Simulation summary

We ran DFT-PBE on NaAgAl2S4 (No. 12) (under 1 GPa pressure) and found that its calculated electronic band gap is 2.0 eV. When Cr3CoO6 (Pc) is calculated with DFT-r2SCAN, the net magnetic moment μ is 0.3 μB/atom. We ran DFT-PBE on a two-dimensional crystal of Sn2PtS2Se4 (biaxial in-plane strain ε = +1.6%) and found that its E_vac − E_VBM is 6.1 eV. When ordered Ge0.1Si0.9 (No. 119) (uniaxially strained by +0.8% along [100]) is calculated with DFT-PBE, the hole conductivity effective mass (directional harmonic mean) is 0.208 mₑ. We ran HSE06@PBE on AlBP2 (No. 156) and found that its calculated smallest direct gap is 2.098 eV. When CeRu2Si2 (No. 139) ((100) in-plane biaxial strain of -2%) is calculated with MACE-MPA-0 (machine-learned potential), the elastic strain energy is 7.782 meV/atom and the average in-plane normal stress (+ tensile, − compressive) is -3.697 GPa. We ran HSE06+D3(BJ) on In2AlAs3 (P3m1) and found that its calculated smallest direct gap is 0.764 eV. We ran DFT-PBE on KBaAu2Al2 (Cm) and found that its average nearest-neighbor distance at the 16-coordinate Ba site is 3.669 Å. When BiTaF8 (No. 65) is calculated with PET-MAD-S 1.6+D3(BJ) (machine-learned potential), the ΔEf is -3.0 eV/atom. We ran SevenNet-l3i5 (machine-learned potential) on a two-dimensional crystal of Bi2Te3 (biaxial in-plane strain ε = -1%) and found that its min. optical phonon freq. at Γ (imag. as negative) is 29.50 cm-1. We ran HSE06@PBE on 8H-SiC ((0001) plane strained biaxially by +1.6%, remaining dimensions unchanged) and found that its calculated smallest direct gap is 3.874 eV. Experimentally, unstrained SiC (cubic, F-43m) has a smallest direct gap of 6.0 eV (300 K). We ran revTPSS on PbFe2HfO6 (No. 155) and found that its DOS within ~0.2 eV of EF is 0.461 states/eV per atom, its spin polarization near the Fermi level is -71.96 % and its maximum site-projected spin moment is 2.670 μ_B. We ran DFT-PBE on Ba3MnAg10 (No. 71) and found that its maximum site-projected spin moment is 4.040 μ_B. When a sheet of PtSSe is calculated with PET-MAD-S 1.6 (machine-learned potential), the ΔEf is -0.4 eV/atom. When FeCo5 (No. 10) is calculated with DFT-PBEsol, the calculated electronic band gap is 0.0 eV. When BiAlS3 (R3c) (at 1 GPa) is calculated with DFT-PBEsol, the calculated smallest direct gap is 1.798 eV.